Calculations on YZnSbO (P4/nmm) with r2SCAN yield an n-type DOS effective mass of 1.5 m₀, an effective density of states in the conduction band at room temperature of 4.5e+19 cm^-3, a ΔE to next CB of 0.00 eV, a mh of 0.33 m₀, a hole DOS effective mass of 2.1 m₀ and a valence band effective density of states Nv at room temperature of 7.7e+19 cm^-3.

With r²SCAN+rVV10, we obtain for AgCu2AsTe4 (I-42m) a calculated band gap in the presence of spin-orbit coupling of 0.00 eV.

With r2SCAN, we obtain for V2Ni8Ir (C2/m) a ΔEf of -0.10 eV per atom.

Calculations on Hf6Os7Al16 (Fm-3m) with r2SCAN yield an interband contribution to ε2 at 3 eV of 8.8 and an interband contribution to ε2 at 5 eV of 7.5.

With r2SCAN, we obtain for Pd12Cu3In (P4/mmm) a bulk modulus B0 of 174 GPa.

With r2SCAN, we obtain for Pt8Al2Ge (C2/m) a L* value of 80, a CIELAB a* (+ red, − green) of 1, a colour coordinate b* of 4 and a CIELAB chroma C* of 4.

With r2SCAN, we obtain for Ba3Pd4Zn2 (C2/m) a width of the photon-energy range with hyperbolic dispersion of 0.00 eV and a mean interband ε″ (800–2500 nm) of 28.

With r²SCAN+rVV10, we obtain for SrCaY2Te4 (P2/m) an absolute value of the nuclear quadrupole coupling constant of calcium of 0.073 MHz and a highest nuclear quadrupole resonance frequency of calcium of 0.015 MHz.

With r2SCAN, we obtain for ScCuAgZn (F-43m) a V/N of 16.0 A^3/atom.

Calculations on Mg3AgGa4 (Immm) with r2SCAN yield an interband contribution to ε2 at 3 eV of 9.3 and an interband contribution to ε2 at 5 eV of 2.5.

Calculations on Ti3Rh4Cu (P4/mmm) with r2SCAN yield an ωp of 3.52 eV, a root-mean-square Fermi velocity of 3.20 ×10⁵ m/s, a product of resistivity and mean free path of 13.9 ×10⁻¹⁶ Ω m², a minimum plasma frequency of 3.12 eV, an ωp,max of 3.71 eV and a resistivity–mean free path product along the best axis of 12.4 ×10⁻¹⁶ Ω m².

Calculations on Ba2SrYS4 (P2/m) with r²SCAN+rVV10 yield an elastic tensor component C11 of 103 GPa, an elastic tensor component C12 of 30.0 GPa, an elastic tensor component C13 of 43.6 GPa, an elastic tensor component C22 of 102 GPa, an elastic tensor component C23 of 45.0 GPa and an elastic tensor component C33 of 99.9 GPa.

With r2SCAN, we obtain for CaIr2Ge2 (I4/mmm) an ωp of 4.34 eV, a root-mean-square Fermi velocity of 7.20 ×10⁵ m/s, a product of resistivity and mean free path of 19.1 ×10⁻¹⁶ Ω m², a minimum plasma frequency of 3.85 eV, an ωp,max of 5.18 eV and a resistivity–mean free path product along the best axis of 14.4 ×10⁻¹⁶ Ω m².

With r2SCAN, we obtain for Mg2RhAu3 (Pm) a L* value of 81, a CIELAB a* (+ red, − green) of 0.00, a colour coordinate b* of 0.00 and a CIELAB chroma C* of 0.00.

Calculations on C12H12O3SeW (P-1) with r²SCAN+rVV10 yield an effective mass of electrons at an angle of 12° to the normal of the (100) plane of 7.0 m₀, an electron effective mass at 9° from the b axis of 8.1 m₀ and an electron mass 11° off the ab-plane normal of 36 m₀.

With r2SCAN, we obtain for Sc5Ga2Bi2 (Cmce) a closest Ga–Ga contact distance of 2.72 Å, a nearest-neighbour Sc–Ga distance of 2.83 Å and a nearest-neighbour Sc–Bi distance of 3.03 Å.

Calculations on BaZn2F6 (C2/m) with r2SCAN yield a V/N of 15.9 A^3/atom.

Calculations on FeCoRuGa (F-43m) with r2SCAN yield a rigidity modulus of 87.8 GPa, an elastic modulus of 231 GPa, a Poisson's ratio (μ) of 0.32, a density of 9.50 g/cm³, a hydrostatic bulk modulus of 212 GPa and a universal elastic anisotropy index of 1.5.

With r2SCAN, we obtain for ScNi2As2 (P4/nmm) an average Bader volume per Sc atom of 11.7 Å^3, an average Bader volume per Ni atom of 13.1 Å^3 and an average Bader volume per As atom of 18.6 Å^3.

Calculations on MnSn3S6 (P21/m) with HSE06 yield a calculated electronic band gap of 1.21 eV.

With r2SCAN, we obtain for Mn2As (P4/nmm) an average Bader volume per Mn atom of 12.4 Å^3 and an average Bader volume per As atom of 22.3 Å^3.

With r2SCAN, we obtain for AgMnS2 (C2/m) a density of states at the Fermi level of 0.22 per eV per atom.

With r²SCAN+rVV10, we obtain for C5H8N2 (P21/c) a rigidity modulus of 5.4 GPa, an elastic modulus of 13.9 GPa, a Poisson's ratio (μ) of 0.30, a density of 1.24 g/cm³, a hydrostatic bulk modulus of 11.2 GPa and a universal elastic anisotropy index of 1.2.

With r2SCAN, we obtain for Hf3Si (Pm-3n) (remark: metallic, and in good metals electrons carry most of the heat) a K/μ of 2.10, a longitudinal speed of sound of 4.08 km s⁻¹, a transverse sound velocity of 2.20 km s⁻¹, an average speed of sound of 2.46 km s⁻¹, a Debye temperature of 272 K and a minimum lattice thermal conductivity κ_min of 0.65 W/m-K.